Calculated properties

When YHfTiIr2 [I-4m2, No. 119] is calculated with DFT-r2SCAN, the V_zz at the Ir nucleus is -17.1 ×10²¹ V/m² and the η_Q(Ir) is 0.19.
When Ba2PtGa [P2_1/m, No. 11] is calculated with DFT-r2SCAN, the V_zz at the Pt nucleus is -24.4 ×10²¹ V/m² and the η_Q(Pt) is 0.28.
When Zr2OsPtBi2 [I-42d, No. 122] is calculated with DFT-r2SCAN, the V_zz at the Os nucleus is 0.95 ×10²¹ V/m² and the η_Q(Os) is 0.00.
We ran DFT-r2SCAN on Hf4NiPt [I422, No. 97] and found that its V_zz at the Pt nucleus is -6.80 ×10²¹ V/m² and its η_Q(Pt) is 0.00.
We ran r2SCAN+rVV10 on Sr5P2 [C2/c] and found that its V_zz at the P nucleus is -2.27 ×10²¹ V/m² and its η_Q(P) is 0.43.
When SrAuAl [P6_3/mmc, No. 194] is calculated with DFT-r2SCAN, the V_zz at the Au nucleus is 27.2 ×10²¹ V/m² and the η_Q(Au) is 0.00.
When Zr3PdPt2Zn3 [P-62m, No. 189] is calculated with DFT-r2SCAN, the V_zz at the Pt nucleus is 34.5 ×10²¹ V/m² and the η_Q(Pt) is 0.00.
When YPtSn2 [Cmcm, No. 63] is calculated with DFT-r2SCAN, the V_zz at the Pt nucleus is 5.96 ×10²¹ V/m² and the η_Q(Pt) is 0.87.
We ran DFT-r2SCAN on Sr3Zn2 [R-3c, No. 167] and found that its V_zz at the Sr nucleus is 4.80 ×10²¹ V/m², its η_Q(Sr) is 0.44, its magnitude of the Sr quadrupole coupling constant is 35.4 MHz, its highest Sr NQR frequency is 5.81 MHz, its V_zz at the Zn nucleus is -3.46 ×10²¹ V/m² and its η_Q(Zn) is 0.00.
We ran DFT-r2SCAN on La2Rh2Au [P4/mbm, No. 127] and found that its V_zz at the Au nucleus is 33.8 ×10²¹ V/m², its η_Q(Au) is 0.00, its magnitude of the Au quadrupole coupling constant is 447 MHz and its highest Au NQR frequency is 224 MHz.
We ran DFT-r2SCAN on MgNiPt2 [P4/mmm] and found that its V_zz at the Pt nucleus is 7.17 ×10²¹ V/m² and its η_Q(Pt) is 0.90.
We ran DFT-r2SCAN on Mg4Au2Zn [R-3m] and found that its V_zz at the Au nucleus is -0.54 ×10²¹ V/m², its η_Q(Au) is 0.00, its magnitude of the Au quadrupole coupling constant is 7.19 MHz and its highest Au NQR frequency is 3.60 MHz.
When YPtSi [P-6m2] is calculated with DFT-r2SCAN, the V_zz at the Pt nucleus is 29.7 ×10²¹ V/m² and the η_Q(Pt) is 0.00.
When SrPt3Cu2 [P6/mmm] is calculated with DFT-r2SCAN, the V_zz at the Pt nucleus is -26.6 ×10²¹ V/m² and the η_Q(Pt) is 0.69.
We ran DFT-r2SCAN on BaIr2In9 [P6/mmm] and found that its V_zz at the Ir nucleus is -1.00 ×10²¹ V/m² and its η_Q(Ir) is 0.00.
We ran DFT-r2SCAN on SrIrGaAl3 [Pmma] and found that its V_zz at the Ir nucleus is 8.40 ×10²¹ V/m² and its η_Q(Ir) is 0.50.
We ran DFT-r2SCAN on La3PtGa3 [Imm2, No. 44] and found that its V_zz at the Pt nucleus is 36.1 ×10²¹ V/m² and its η_Q(Pt) is 0.15.
We ran r2SCAN+rVV10 on Ag3IrCl8 [C222, No. 21] and found that its V_zz at the Ir nucleus is -6.47 ×10²¹ V/m², its η_Q(Ir) is 0.02, its magnitude of the Ir quadrupole coupling constant is 128 MHz and its highest Ir NQR frequency is 63.8 MHz.
We ran DFT-r2SCAN on VNi2Pt2 [C2/c, No. 15] and found that its V_zz at the Pt nucleus is -8.41 ×10²¹ V/m² and its η_Q(Pt) is 0.29.
When RbLiOs2O8 [C2/m, No. 12] is calculated with DFT-r2SCAN, the V_zz at the Os nucleus is -9.83 ×10²¹ V/m², the η_Q(Os) is 0.38, the magnitude of the Os quadrupole coupling constant is 204 MHz and the highest Os NQR frequency is 105 MHz.
We ran DFT-r2SCAN on CsAuC2 [P4/mmm, No. 123] and found that its V_zz at the Au nucleus is -102 ×10²¹ V/m² and its η_Q(Au) is 0.00.
When Ba2Pd4PtBi3 [P-4m2, No. 115] is calculated with r2SCAN+rVV10, the V_zz at the Pt nucleus is 5.53 ×10²¹ V/m² and the η_Q(Pt) is 0.00.
When Ti2Mn2CoIrSi2 [P-4m2, No. 115] is calculated with DFT-r2SCAN, the V_zz at the Si nucleus is 0.22 ×10²¹ V/m².
We ran DFT-r2SCAN on Sc2TiPt2In3 [Amm2] and found that its V_zz at the Pt nucleus is 19.7 ×10²¹ V/m² and its η_Q(Pt) is 0.05.
We ran DFT-r2SCAN on Y3Ir2Pd [Cmmm, No. 65] and found that its V_zz at the Ir nucleus is -6.64 ×10²¹ V/m², its η_Q(Ir) is 0.28, its magnitude of the Ir quadrupole coupling constant is 131 MHz and its highest Ir NQR frequency is 66.4 MHz.
We ran DFT-r2SCAN on FePtAl [Cmcm, No. 63] and found that its V_zz at the Pt nucleus is 16.9 ×10²¹ V/m² and its η_Q(Pt) is 0.72.
When KAuAt4O12 [C2, No. 5] is calculated with DFT-r2SCAN, the V_zz at the Au nucleus is 16.4 ×10²¹ V/m² and the η_Q(Au) is 0.16.
When ScCo4Al8 [I4/mmm, No. 139] is calculated with DFT-r2SCAN, the V_zz at the Sc nucleus is 1.10 ×10²¹ V/m², the η_Q(Sc) is 0.11, the magnitude of the Sc quadrupole coupling constant is 5.86 MHz, the highest Sc NQR frequency is 1.26 MHz, the V_zz at the Co nucleus is 5.27 ×10²¹ V/m² and the η_Q(Co) is 0.74.
We ran DFT-r2SCAN on Ba2PtIn3 [Cm] and found that its V_zz at the Pt nucleus is 15.7 ×10²¹ V/m² and its η_Q(Pt) is 0.77.
We ran DFT-r2SCAN on CuAuIn [Imma, No. 74] and found that its V_zz at the Au nucleus is -28.0 ×10²¹ V/m² and its η_Q(Au) is 0.10.
We ran DFT-r2SCAN on K8Au2OSe [Cmmm, No. 65] and found that its V_zz at the Au nucleus is -8.25 ×10²¹ V/m², its η_Q(Au) is 0.51, its magnitude of the Au quadrupole coupling constant is 109 MHz and its highest Au NQR frequency is 56.9 MHz.
We ran DFT-r2SCAN on SrAu6Ge [R-3m, No. 166] and found that its V_zz at the Au nucleus is -16.1 ×10²¹ V/m² and its η_Q(Au) is 0.05.